Simulation summary

At the GGA-PBEsol level, Ta2VN3 (Amm2) shows a wavenumber of the lowest-lying optical phonon at the Brillouin zone centre (negative if imaginary) of 147.9 cm-1. According to GGA-PBEsol, Pb2SiGe3 (P3m1, No. 156) has a wavenumber of the lowest-lying optical phonon at the Brillouin zone centre (negative if imaginary) of 27.57 cm-1. At the Hartree-Fock level, CsRbLi2S2 (P4mm, No. 99) (remark: doubtful: the cell isn't fully relaxed) shows a wavenumber of the lowest-lying optical phonon at the Brillouin zone centre (negative if imaginary) of 57.24 cm-1. At the GGA-PBEsol level, WPd3 (I4/mmm) (+2% uniaxial strain along [110], other dimensions held) shows a wavenumber of the lowest-lying optical phonon at the Brillouin zone centre (negative if imaginary) of 107.0 cm-1. According to r²SCAN, ScAgGa (P-6m2, No. 187) has a wavenumber of the lowest-lying optical phonon at the Brillouin zone centre (negative if imaginary) of 95.23 cm-1. According to HSE, ZrPt4Sn (F-43m, No. 216) (in the unit cell of ZrNi4Sn) has a wavenumber of the lowest-lying optical phonon at the Brillouin zone centre (negative if imaginary) of -119.3 cm-1. According to GGA-PBEsol, SrNa6F8 (R-3, No. 148) (in the unit cell of SrAg6F8) (remark: doubtful: it relaxed to a cell whose proportions differ from the given one's by over 8%) has a wavenumber of the lowest-lying optical phonon at the Brillouin zone centre (negative if imaginary) of -82.31 cm-1, a direction-averaged optical dielectric constant of 1.917, a static refractive index n(0) averaged over directions of 1.384 and an extraordinary minus ordinary refractive index of 0.008. At the GGA-PBEsol level, ZrNbCN (P2_1/m, No. 11) shows a wavenumber of the lowest-lying optical phonon at the Brillouin zone centre (negative if imaginary) of 149.9 cm-1, an EPC constant λ of 0.617 and a mean free path of electrons at 300 K of 5.036 nm. According to SevenNet-0 (machine-learned potential), ZrTa2Hf3 (P4/mmm) has a wavenumber of the lowest-lying optical phonon at the Brillouin zone centre (negative if imaginary) of 42.76 cm-1. According to HSE, Na2TiTeO6 (R3, No. 146) (-0.8% biaxial strain parallel to (0001)) has a wavenumber of the lowest-lying optical phonon at the Brillouin zone centre (negative if imaginary) of 160.2 cm-1. At the HSE level, Cu2ZnSiS4 (Pc, No. 7) shows a wavenumber of the lowest-lying optical phonon at the Brillouin zone centre (negative if imaginary) of 67.64 cm-1. According to GFN1-xTB (tight binding), rhombohedral Bi2Se3 (R-3m, No. 166) (-3% uniaxial deformation along [0001]) has a wavenumber of the lowest-lying optical phonon at the Brillouin zone centre (negative if imaginary) of 46.97 cm-1. At the PET-OMat-S (machine-learned potential) level, Ca2RhNi2 (Immm, No. 71) shows a wavenumber of the lowest-lying optical phonon at the Brillouin zone centre (negative if imaginary) of 117.7 cm-1. At the GGA-PBEsol level, Hf5Al2 (C2/m) (at 6 GPa) shows a wavenumber of the lowest-lying optical phonon at the Brillouin zone centre (negative if imaginary) of 90.31 cm-1. At the GGA-PBEsol level, La2Rh2Ag (P2/m) (+2.4% biaxial strain in the (001) plane) (remark: doubtful: it relaxed to a cell whose proportions differ from the given one's by over 8%) shows a wavenumber of the lowest-lying optical phonon at the Brillouin zone centre (negative if imaginary) of 44.31 cm-1. At the GGA-PBEsol level, Ir4P4Te3S (R3, No. 146) (+1.5% biaxial strain parallel to (0001)) shows a wavenumber of the lowest-lying optical phonon at the Brillouin zone centre (negative if imaginary) of 99.22 cm-1.